1. Cd1 Mg5 S6 in P31m, #157: the RPA on the rivals' mixture (on r2SCAN's orbitals) RPA energy relative to competing phases 31 meV/atom
2. B2 Ni1 Sc1 in Pnma, #62: the RPA on the rivals' mixture (on r2SCAN's orbitals) RPA energy relative to competing phases 114 meV/atom
3. HfTe3 in P21/m: the RPA on the rivals' mixture (on r2SCAN's orbitals) RPA energy relative to competing phases 21 meV/atom
4. Ca2 Hg1 Se3 in Cc, #9: the RPA on the rivals' mixture (on r2SCAN's orbitals) RPA energy relative to competing phases 270 meV/atom
5. SrCu2O2 in I41/amd: the RPA on the rivals' mixture (on r2SCAN's orbitals) RPA energy relative to competing phases -50 meV/atom
6. Ge3 Mo5 in I4/mcm, #140: the RPA on the rivals' mixture (on r2SCAN's orbitals) RPA energy relative to competing phases 20 meV/atom
7. Ge4 Hf3 Ni4 in Immm, #71: the RPA on the rivals' mixture (on r2SCAN's orbitals) RPA energy relative to competing phases 7 meV/atom
8. Co1 Ge3 Sr1 in I4mm, #107: the RPA on the rivals' mixture (on r2SCAN's orbitals) RPA energy relative to competing phases 23 meV/atom
9. Ba2 Bi1 Nb1 O6 in R-3, #148: the RPA on the rivals' mixture (on r2SCAN's orbitals) RPA energy relative to competing phases 21 meV/atom
10. Ga1 Nb1 Si1 in Cmcm, #63: the RPA on the rivals' mixture (on r2SCAN's orbitals) RPA energy relative to competing phases 10 meV/atom
11. Ba2 Ca1 O3 in P-3m1, #164: the RPA on the rivals' mixture (on r2SCAN's orbitals) RPA energy relative to competing phases 86 meV/atom
12. ordered Mg0.8Zn0.2O in I4/m, #87: the RPA on the rivals' mixture (on r2SCAN's orbitals) RPA energy relative to competing phases 21 meV/atom
13. N1 Si1 Ti3 in Cmcm, #63: the RPA on the rivals' mixture (on r2SCAN's orbitals) RPA energy relative to competing phases -31 meV/atom
14. barium zincate (BaZnO2) in P3121, #152: the RPA on the rivals' mixture (on r2SCAN's orbitals) RPA energy relative to competing phases -2 meV/atom
15. Cu4 P8 Si1 in I41/a, #88: the RPA on the rivals' mixture (on r2SCAN's orbitals) RPA energy relative to competing phases 8 meV/atom
16. Hg1 Se3 Zn2 in Cc, #9: the RPA on the rivals' mixture (on r2SCAN's orbitals) RPA energy relative to competing phases 20 meV/atom
17. ordered Hf0.5Ti0.5N in C2/m, #12: the RPA on the rivals' mixture (on r2SCAN's orbitals) RPA energy relative to competing phases 13 meV/atom
18. GaAlAsP in R3m: the RPA on the rivals' mixture (on r2SCAN's orbitals) RPA energy relative to competing phases 42 meV/atom
19. Sr2La2O5 in Cmce: the RPA on the rivals' mixture (on r2SCAN's orbitals) RPA energy relative to competing phases 67 meV/atom
20. Bi3 Sr1 in Pm-3m, #221: the RPA on the rivals' mixture (on r2SCAN's orbitals) RPA energy relative to competing phases 26 meV/atom
21. N2 Ti3 in R-3c, #167: the RPA on the rivals' mixture (on r2SCAN's orbitals) RPA energy relative to competing phases 52 meV/atom
22. γ-Nb4N3: the RPA on the rivals' mixture (on r2SCAN's orbitals) RPA energy relative to competing phases 34 meV/atom
23. ordered Sn0.75Ge0.25 in P-4m2, #115: the RPA on the rivals' mixture (on r2SCAN's orbitals) RPA energy relative to competing phases -9 meV/atom
24. Ag2 Ca1 Ge2 in I4/mmm, #139: the RPA on the rivals' mixture (on r2SCAN's orbitals) RPA energy relative to competing phases 50 meV/atom